Task: estimate the rSCAN result for a sheet of WSSe (space group R3m) (4 layers) (remark: doubtful).
Answer: ionization potential 5.86 eV